Simulation summary

HISS + transition-state theory with r2SCAN prefactors gives an O vacancy in amorphous In2O3 (mean over sites) (remark: a learned potential made the glass; not checked against measurements) a log10 of the vacancy hop rate (s⁻¹), lowest-barrier hop, charge state +2, 100 °C of 3.5.

HISS + transition-state theory with r2SCAN prefactors predicts that H_O in a-SnZnO (Sn:Zn = 1:2) (averaged over sites) (remark: a learned potential made the glass; not checked against measurements) has a log10 of the hop rate (s⁻¹) for the lowest-barrier jump of metal-bound H to form a hydroxyl, charge state +1, 100 °C of -2.0, a log10 of the hop rate (s⁻¹) for the lowest-barrier jump of metal-bound H to form a hydroxyl, charge state +1, 250 °C of 2.3 and a log10 of the hop rate (s⁻¹) for the lowest-barrier jump of metal-bound H to form a hydroxyl, charge state +1, 400 °C of 4.8.

HISS + transition-state theory with r2SCAN prefactors predicts that F on O's site in amorphous In-Ga-Zn oxide (In:Ga:Zn = 2:2:1) (mean over sites) (remark: a learned potential made the glass; not checked against measurements; a lower hop is often missed; one hop doesn't show how mobile it is) has a log10 of the lowest-barrier F jump rate, s⁻¹, charge state +1, T = 100 °C of -11.0, a log10 of the lowest-barrier F jump rate, s⁻¹, charge state +1, T = 250 °C of -4.1 and a log10 of the lowest-barrier F jump rate, s⁻¹, charge state +1, T = 400 °C of -0.2.

HISS + transition-state theory with r2SCAN prefactors gives oxygen interstitial (O_i) in a-InGaZnO$_{4}$ quenched at a rate of 270 K/ps (averaged over sites) (remark: a learned potential made the glass; not checked against measurements; it may sooner change its charge at most sites; a lower hop is often missed) a log10 ν for the lowest-barrier O–O bond handover to another pair of O, ν in s⁻¹, q = 0, at 100 °C of -10.8, a log10 ν for the lowest-barrier O–O bond handover to another pair of O, ν in s⁻¹, q = 0, at 250 °C of -3.9 and a log10 ν for the lowest-barrier O–O bond handover to another pair of O, ν in s⁻¹, q = 0, at 400 °C of -0.1.